Within r²SCAN, Ir$_2$EuSi$_2$(1 0 0) surface (space group I4/mmm) (t$_{film}$ = 6.1 Å) is found to have a net magnetic moment μ of 1.33 Bohr magnetons per atom. Within GGA-PBEsol, Mg$_2$GeO$_4$ (space group Imma) is found to have a Voigt–Reuss–Hill shear modulus of 75.96 GPa, a modulus of elasticity (Hill average) of 195.7 GPa and a Poisson's ratio ν$_H$ in the Hill approximation of 0.288. Experiment gives Mg2GeO4 (spinel, Fd-3m) a shear modulus of 110 GPa (single crystal, 298 K).